Simulation summary

formula, case, theory, remark, result
gaseous Si(CF3)4, name: tetrakis(trifluoromethyl)silane, ωB97M-V//ωB97X-D3(BJ), not checked against measurements, vertical detachment energy of the anion 3.25 eV
gaseous HI, name: hydrogen iodide, CCSD(T)//ωB97X-D3(BJ), not checked against measurements; spin-contaminated, vertical detachment energy (VDE) of the anion as a loosely bound fragment complex 1.93 eV
gaseous SiF4, name: silicon tetrafluoride, r2SCAN-D4//ωB97X-D3(BJ), not checked against measurements; the ion is at best metastable, vertical detachment energy of the anion 2.31 eV
gaseous MoO(acac), name: (acetylacetonato)oxomolybdenum, ωB97M-V//ωB97X-D3(BJ), not checked against measurements; spin-contaminated, vertical detachment energy of the anion 1.14 eV
gaseous CF3CH2OH, "name: 2,2,2-trifluoroethanol", ωB97M-V//ωB97X-D3(BJ), not checked against measurements; spin-contaminated; the ion is at best metastable, vertical detachment energy (VDE) of the anion as a loosely bound fragment complex 4.52 eV
gaseous LaCl, name: lanthanum monochloride, B2GP-PLYP-D3(BJ)//ωB97X-D3(BJ), not checked against measurements; spin-contaminated, vertical detachment energy of the anion 0.94 eV
gaseous Ni(O2CH)2, name: bis(formato)nickel, ωB97M-V//ωB97X-D3(BJ), not checked against measurements, vertical detachment energy of the anion 2.29 eV
gaseous HfF4(NMe3), name: tetrafluoro(trimethylamine)hafnium, PBE0-D3(BJ)//ωB97X-D3(BJ), not checked against measurements; the ion is at best metastable, vertical detachment energy of the anion 1.42 eV
gaseous LaBr, name: lanthanum monobromide, CCSD(T)//ωB97X-D3(BJ), not checked against measurements, vertical detachment energy of the anion 1.17 eV
gaseous SiMeF3, name: trifluoro(methyl)silane, CCSD(T)//ωB97X-D3(BJ), not checked against measurements; the ion is at best metastable, vertical detachment energy of the anion 1.55 eV
gaseous BH3(thf), name: trihydrido(tetrahydrofuran)boron, PBE0-D3(BJ)//ωB97X-D3(BJ), not checked against measurements; the ion is at best metastable, vertical detachment energy (VDE) of the anion as a loosely bound fragment complex 0.45 eV
gaseous BCl3(PMe3), name: trichloro(trimethylphosphine)boron, r2SCAN-D4//ωB97X-D3(BJ), not checked against measurements; the ion is at best metastable, vertical detachment energy (VDE) of the anion as a loosely bound fragment complex 2.07 eV